When the (1 1 0) surface of monoclinic barium tin oxide (Ba2Sn3O8) [C2/m, No. 12] (17.1 Å slab) is calculated with HSE12, the calculated minimum vertical band gap is 4.155 eV.
When Se-site Sb (Sb_Se) in a sheet of CrSeBr (1 in every 12 substituted) is calculated with DFT (r2SCAN), the ΔE_sub is 2.5 eV.
When rhombohedral ScIn3Si4O14 [R-3m, No. 166] is calculated with SevenNet-0 (machine-learned potential), the ΔEf is -2.4 eV/atom.
When Re substituting for Cu in MgCu2SiS4 [Pmn21] (1 in 8) is calculated with optB86b-vdW (remark: doubtful: it includes the strain energy of another functional's geometry), the ΔE_sub is 4.7 eV.
When rhombohedral nickel gold telluride (Ni3Au3Te8) [R-3m, No. 166] is calculated with DFT-LDA, the average DOS within approximately ±0.4 eV of the Fermi level is 0.639 states/eV per atom.
We ran r2SCAN+D3(BJ) on Pt-site Ta (Ta_Pt) (site 3 of 3) in tetragonal Pt3Al [P4/mbm, No. 127] (1 in every 24 substituted) and found that its average DOS within approximately ±0.4 eV of the Fermi level is 0.395 states/eV per atom.
When a neutral missing Pd atom (v_Pd) in monoclinic palladium tin selenide (PdSnSe3) [C2/m, No. 12] (calculated in a cell of 30 atoms) is calculated with DD-r2SCANH, the net μ_spin per cell is 2 μB and the highest spin moment of any atom is 0.276 μB.
We ran AM05 on monoclinic copper zinc indium sulfide (Cu2ZnIn2S5) [Cm, No. 8] (remark: doubtful: it includes the strain energy of another functional's geometry) and found that its ΔEf is -0.5 eV/atom.